Cs adatom on free-standing 1L 1H-WSe2 with a V_W + 3V_Se defect complex of adjacent sites, cut from the upper face, where it lands from below | r²SCAN+rVV10 | Bader partial charge of cesium: 0.86 e | site-projected moment of Cs (Hirshfeld scheme): 0.00 μ_B | net spin magnetization: 1 μ_B | nearest-neighbour Cs–Se distance: 3.68 Å | nearest-neighbour Cs–W distance: 4.08 Å
one Cs atom on free-standing monolayer 1T-HfSe2 with one Se vacancy in the upper face, where it lands from below | r²SCAN+rVV10 | Bader partial charge of cesium: 0.89 e | site-projected moment of Cs (Hirshfeld scheme): 0.00 μ_B | net spin magnetization: 1 μ_B | nearest-neighbour Cs–Se distance: 3.49 Å